Simulation summary

La₆HfNbBi₁₀ (No. 162) by r2SCAN meta-GGA => volume 30.3 Å3/atom
AgCuIn₂S₄ (No. 121) by DFT (PBEsol) => bulk modulus B0 70 GPa
Sr₂Lu₂O₅ (No. 123) by HSE06 hybrid DFT => density 6.924 g/cm^3, average nearest-neighbor distance 2.272 Å, lattice constant a 4.245 Å, c lattice constant 8.053 Å, mean first-shell distance at the Sr site 2.952 Å
B₂PAs (No. 160), biaxially strained by -1.2% in the (101̄0) plane by GFN1-xTB (tight binding) => theoretical minimum direct band gap 2.679 eV
MgTaPdAu (P4mm) by SCAN+rVV10 => volume 16.0 Å3/atom
CaLaPt₂Ni₆B₂ (No. 191), biaxially strained by -1% in the (0001) plane by DFT (PBEsol) => reflectance at 589 nm 56.15 %, n at 589 nm 3.339, extinction coefficient at 589 nm 3.411, n at 193 nm 1.377, extinction coefficient at 193 nm 1.804
Pd₂AuIn (No. 131) by r2SCAN meta-GGA => volume 16.8 Å3/atom
Sr₂HfTiSe₆ (No. 99), at p = 1.5 GPa by DFT (PBEsol) => N(E) within ~0.2 eV of EF 0.174 states/eV per atom